First-principles data

When the MoF<sub>6</sub> + Zn → MoF<sub>5</sub> + ZnF reaction with all species adsorbed on Mo(110) is calculated with harmonic transition-state theory on optB88-vdW//rev-vdW-DF2 (remark: the same calculation in rev-vdW-DF2 missed its lab check on barriers; an adsorbed state has a lower form, perhaps behind a barrier; only an estimate, as no saddle converged; further bonds break past the saddle), the lg(k<sub>f</sub>/s⁻¹) at 200 °C, site-normalised, unit coverages is 8.1, the lg(k<sub>f</sub>/s⁻¹) at 300 °C, site-normalised, unit coverages is 9.1 and the lg(k<sub>f</sub>/s⁻¹) at 400 °C, site-normalised, unit coverages is 9.9.
We ran harmonic transition-state theory on r2SCAN+rVV10//rev-vdW-DF2 on the dissociation of adsorbed CNH into adsorbed CN and H on Ru(0001) (remark: the same calculation in rev-vdW-DF2 missed its lab check on barriers) and found that its log10 of the forward rate constant in s⁻¹ at 200 °C is 6.0, its log10 of the forward rate constant in s⁻¹ at 300 °C is 7.3, its log10 of the forward rate constant in s⁻¹ at 400 °C is 8.3 and its log10 of the reverse reaction rate per site in s⁻¹ at unit coverages and 300 °C is 3.3.
We ran harmonic transition-state theory on r2SCAN+rVV10//rev-vdW-DF2 on surface decomposition of CH<sub>3</sub>C(CH<sub>3</sub>)O* to CH<sub>3</sub>CCH<sub>3</sub>* + O* on the Al termination of Al<sub>3</sub>Ti(110) (remark: the same calculation in rev-vdW-DF2 missed its lab check on barriers) and found that its log10 of the forward rate constant in s⁻¹ at 200 °C is 11.8, its log10 of the forward rate constant in s⁻¹ at 300 °C is 12.2, its log10 of the forward rate constant in s⁻¹ at 400 °C is 12.4, its log10 of the reverse reaction rate per site in s⁻¹ at unit coverages and 300 °C is 1.0 and its common logarithm of the reaction probability per molecule striking the surface from the gas at 300 °C is 0.0.
When SiF<sub>2</sub>(ads) → SiF(ads) + F(ads) on Si-terminated C54-phase TiSi<sub>2</sub>(111) is calculated with harmonic transition-state theory on RPBE//rev-vdW-DF2 (remark: the surface itself rearranges), the log10 of the forward rate constant in s⁻¹ at 200 °C is 0.6, the log10 of the forward rate constant in s⁻¹ at 300 °C is 2.6, the log10 of the forward rate constant in s⁻¹ at 400 °C is 4.0, the log10 of the reverse reaction rate per site in s⁻¹ at unit coverages and 300 °C is 6.5 and the common logarithm of the reaction probability per molecule striking the surface from the gas at 300 °C is -3.9.